- anatase TiO2 co-doped with 4 In and 4 Sb on Ti sites per 8 formula units, most stable configuration found, cell and ions fully relaxed, I-4m2 symmetry: PBEsol (remark: not checked against measurements) min. optical phonon freq. at Γ (24 atoms/cell, no NAC) 46 cm^-1, highest Γ-point optical phonon frequency (24-atom cell, without LO-TO splitting) 758 cm^-1